Simulation summary

r2SCAN gives Y₅ScCu₆ (space group Immm) a wavelength of the reflectance dip of 400 nm and a reflectivity at the dip wavelength of 30 %.
r2SCAN gives CoRu₄Ga₅ (space group P4/mmm) a mean net atomic charge of Co from Bader analysis of -0.24 e, a mean net atomic charge of Ru from Bader analysis of -0.58 e and a mean net atomic charge of Ga from Bader analysis of 0.51 e.
r2SCAN + spin-orbit coupling predicts that Y₃SbS₆ (space group Cmc2₁) has a valence-band spin-splitting energy of 0.00 meV and a spin splitting of the conduction band of 1 meV.
HSE06 gives RbTl₂VBr₈ (space group P2/m) a calculated direct band gap of 0.25 eV and a calculated E_gap with SO coupling of 0.24 eV.
r2SCAN+rVV10 gives C₄H₁₄N₂O₆S₂Zn (space group C2/c) an elastic stiffness constant C11 of 30.4 GPa, an elastic stiffness constant C12 of 21.2 GPa, an elastic stiffness constant C13 of 17.7 GPa, an elastic stiffness constant C22 of 37.1 GPa, an elastic stiffness constant C23 of 27.9 GPa and an elastic stiffness constant C33 of 39.0 GPa.
r2SCAN+U predicts that Rb4CaMn3F12 (space group Im-3m) has a m_e* of 0.50 m₀.
HSE06 gives Rb₂Cu₃HgF₁₂ (space group C2/m) a calculated band gap of 0.00 eV.
HSE06 predicts that KNaAg2I4 (space group I222) has a calculated band gap of 2.56 eV.